{"compound": "Ni₅Ta", "space_group": "F4̄3m", "system": "under uniaxial strain of -1.2% in the [111] direction", "method": "DFT (r2SCAN)", "minimum optical phonon frequency ω_min at the Γ point (imaginary modes negative) [1/cm]": 104.2}
{"compound": "AuCs₅I₄", "space_group": "I4/mmm", "method": "DFT (PBEsol)", "mean atomic volume [Å³ per atom]": 54.0}
{"compound": "Ti2PdSi2", "space_group": "P4/mbm", "method": "hybrid DFT (HSE06)", "near-Fermi-level density of states (DOS, window half-width ≈ 0.2 eV) [states/eV per atom]": 0.330}
{"compound": "Al₃CuLu₂", "space_group": "P3m1", "method": "MACE-MPA-0 (machine-learned potential)", "remark": "without LO-TO splitting", "top zone-centre optical mode [1/cm]": 358}
{"compound": "Mg3Cu3Ge", "space_group": "R-3m", "method": "PET-MAD-S 1.6 (machine-learned potential)", "remark": "without LO-TO splitting", "top zone-centre optical mode [1/cm]": 354}
{"compound": "chalcopyrite BeGeAs₂", "method": "DFT (r2SCAN)", "calculated minimum direct band gap [eV]": 1.383}
{"compound": "SrCa2O3", "space_group": "P-3m1", "system": "at 6 GPa", "method": "DFT (r2SCAN)", "lattice parameter a [Å]": 3.425, "cell parameter along the c axis [Å]": 8.419, "density ρ [g/cm³]": 4.189, "mean NN distance [Å]": 2.408, "minimum distance from O to its nearest neighbors [Å]": 2.391, "longest O–X distance (X = first-shell neighbor) [Å]": 2.495}
{"compound": "Hg₄MgS₅", "space_group": "R3m", "method": "PET-OMAD-S (machine-learned potential)", "formation energy from the elements [eV atom⁻¹]": -0.43}